Formula	Space group	System	Method	Remark	Result
Mo1 O8 Sn3	Cmmm, no. 65	-	vdW-DF2	doubtful	formation energy -1.7 eV/atom
Ba1 Cu1 P1	P63/mmc, no. 194	-	PET-OMat-S (machine-learned potential)	-	formation energy -0.7 eV/atom
CaF2-type CoSi2	-	-	DFT-PBE	-	density of states N(E) averaged over approximately EF ± 0.2 eV 0.339 states/eV per atom; Fermi velocity averaged over the Fermi surface 7.528 10⁵ m/s
Au1 Ca3	Pnma, no. 62	(100) face, 11.7 Å film	DFT-r2SCAN	doubtful: it includes the strain energy of another functional's geometry	surface energy per unit area 0.7 J m⁻²